Simulation summary

Formula  Case  Method  Remark  Result
substrate-free HfO2 film with a thickness of 5 cation layers, cut parallel to the (111) plane of the polar Pca21 crystal  polar axis along c, N-for-O substitution on the positive face and H⁺ adsorption on the negative face, 1 of each per 45 Å² cell  r2SCAN on r2SCAN+rVV10 geometries  not checked against measurements  energy change from the bare film (per pair of charges put on the faces, taking up NH3 and giving off H2O, negative if favorable) 0.461 eV
substrate-free Hf0.5Zr0.5O2 film with a thickness of 6 cation layers, cut parallel to the (101) plane of the polar Pca21 crystal  P ∥ c, alternating Hf/Zr planes, 1 × (OH⁻ on the P+ face, H⁺ on the P− face) adsorbed per 37 Å²  one-shot HSE06 on r2SCAN+rVV10 orbitals and geometries  not checked against measurements; the bare film is only metastable  energy change from the bare film (per pair of charges put on the faces, taking up H2O, negative if favorable) -2.331 eV